{"formula": "the aqueous equilibrium [SbCl(OH)5]⁻ ⇌ [SbOCl(OH)4]²⁻ + H⁺", "xc": "ωB97M-V/C-PCM//B3LYP-D4 with no outer waters and a literature proton hydration energy", "remark": "the same calculation in ωB97M-V/SMD missed its lab check", "acidity constant pK_a at 25 °C": 23.3}
{"formula": "reaction [CoF3(H2O)3](aq) ⇌ [CoF3(OH)(H2O)2]⁻(aq) + H⁺(aq)", "xc": "PBE0-D3(BJ)/SMD//B3LYP-D4 with no outer waters and a literature proton hydration energy", "remark": "the same calculation in ωB97M-V/SMD missed its lab check; the method's mean absolute error on like measurements is 4.1 log units; a species may have a lower form", "acidity constant pK_a at 25 °C": 8.0}
{"formula": "aqueous equilibrium [Ge(C4H4O6)(OH)3(H2O)]⁻ ⇌ [Ge(C4H3O6)(OH)3]²⁻ + H2O + H⁺", "case": "ligand, in any protonation state: L-tartrate", "xc": "ωB97M-V/C-PCM//B3LYP-D4 with no outer waters and a literature proton hydration energy", "remark": "the same calculation in ωB97M-V/SMD missed its lab check", "acidity constant pK_a at 25 °C": 2.5}
{"formula": "reaction [LaF3(H2O)5](aq) ⇌ [LaF3(OH)(H2O)3]⁻(aq) + H2O + H⁺(aq)", "xc": "ωB97M-V/C-PCM//B3LYP-D4 with no outer waters and a literature proton hydration energy", "remark": "the same calculation in ωB97M-V/SMD missed its lab check", "acidity constant pK_a at 25 °C": 12.9}